First-principles data

| formula | case | method | remark | integrated IR absorption intensity per cell, polarised along the surface normal [km/mol] |
|---|---|---|---|---|
| α-cristobalite SiO2(101) with 4.9 single silanols per nm² | band of the O-H stretch of weakly hydrogen-bonded OH bonded to Si (the higher in wavenumber of 2 such; 2 modes per cell) at the reacting site before the step Hf-O-H* + HfCl4 → Hf-O-HfCl3* + HCl (earlier: HfCl4 binds at O-H and loses Cl as HCl, then H2O replaces the grafted group's Cl with OH, releasing HCl (three times)), 1.6 nm² cell | rev-vdW-DF2 | not checked against measurements | 16 |
| β-Si3N4(0001) with 6.0 OH and 6.0 NH per nm² | band of the bend of NH bonded to two Si (mixed with the torsion of OH bonded to Si; the lower in wavenumber of 2 such; 2 modes per cell) at the reacting site before the step O-H* + HfCl4 → O-HfCl3* + HCl, 1.5 nm² cell | GGA-PBEsol | not checked against measurements | 2.2 |
| otherwise H-covered Si(110) | band of the Si-H stretch of SiH bonded to Ge and two Si (one mode per cell) at the reacting site after the step BH3(g) → BH2* + H* (at two bonded surface atoms (bare Ge and bare Ge)), 1.3 nm² cell | r²SCAN+rVV10 | not checked against measurements; the product may have lower forms | 7.8 |